Computed values

aqueous [NbO(O2)(OH)3(H2O)]²⁻, pentagonal bipyramidal, singlet, ligand bound by 2 O; ligand, in any protonation state: peroxide; B3LYP-D4/C-PCM with 12 explicit outer waters; ⟨r(Nb–O_lig)⟩ 2.029 Å; mean Nb–oxo bond distance 1.772 Å; mean Nb–O(hydroxo) distance 2.100 Å; mean Nb–O(water) bond distance 2.446 Å; number of hydrogen bonds accepted from the solute by outer-shell water molecules 4; n_HB accepted from outer-shell waters 8